{"compound": "alpha-Ga2O3", "space_group": "R-3c", "system": "(0001) surface, 9.0 Å film", "method": "r²SCAN", "ionization energy [eV]": 7.0}
{"compound": "BiS2Sb3Te4", "system": "2D sheet", "method": "PBEsol", "ionization energy [eV]": 5.1}